Simulation summary

At the revPBE level, a sheet of HfNCl shows an electron affinity of 4.32 eV.
At the DFT (PBE) level, orthorhombic Hf$_{2}$ZrNbO$_{8}$ in Pmm2, orthorhombic (uniaxially strained by +2.4% along [001], zero transverse strain) (remark: doubtful) shows a density of states within about 0.4 eV of the Fermi level of 0.260 states/eV per atom.